Computed values

orthorhombic CoCrCuS4 (space group P222, orthorhombic)
functional: DFT (LDA)
remark: doubtful
energy relative to the composition-weighted average of Cu2CrS4 and Co2CrS4 in their P-42m forms: 32.04 meV/atom